Simulation summary

Formula & Case & Method & Remark & Result \\
\hline
clean NiAl(110) surface & Mg atom (bonded to 5 C, and to 2 Ni and Al of the surface) of adsorbed MgCp2 (with a ligand detached from its metal), θ = 1.08 nm⁻² & PBEsol ΔSCF on r²SCAN+rVV10 geometries & not checked against measurements; partly dissociated, with a bond stretched by over 18% & core-level Mg 2p3/2 binding-energy shift (relative to Mg bonded to 10 C in gaseous MgCp2, after adding the adsorbate-free surface's work function) -1.43 eV \\
clean MgO(100) surface & surface Mg atom (bonded to 5 O, and to O of the adsorbate; level with the adsorbate-free surface's top heavy atom; one of 3 alike) beside intact adsorbed Mo(CO)6, θ = 0.71 nm⁻² & HSE06 ΔSCF on r²SCAN+rVV10 geometries & its lab check passed, but had no case like this; a bond of the surface opens & magnesium 2p3/2 core-electron binding energy shift (ΔCEBE) from the same level in the substrate 0.71 eV \\
adsorbate-free Cu (100) facet & Mg atom (in C5H5Mg; bonded to 5 C, and to 4 Cu of the surface) of reacted MgCp2 (split into C5H5Mg (on Cu) and C5H5 (on Cu)), θ = 0.99 nm⁻² & r²SCAN ΔSCF on r²SCAN+rVV10 geometries & not checked against measurements; other products may be lower & core-level Mg 2p3/2 binding-energy shift (relative to Mg bonded to 10 C in gaseous MgCp2, after adding the adsorbate-free surface's work function) -2.21 eV; initial-state part of the Mg 2p3/2 shift (relative to Mg bonded to 10 C in gaseous MgCp2, after adding the adsorbate-free surface's work function) 0.45 eV; final-state (screening) part of the Mg 2p3/2 shift (relative to Mg bonded to 10 C in gaseous MgCp2, after adding the adsorbate-free surface's work function) -2.66 eV \\